Calculated properties

rhombohedral YSc<sub>5</sub>AlN<sub>7</sub> [R3m], -3% axial strain in the [1-100] direction by DFT (PBEsol) => volume 11 Å^3/atom
trigonal HfPd<sub>2</sub>P<sub>2</sub> [P-3m1] by DFT-LDA => ΔE<sub>f</sub> -0.8 eV per atom